Simulation summary

Ba2HgAsBi (space group Cmc2_1) was studied in PBEsol, where its enthalpy of formation equals -0.8 eV per atom.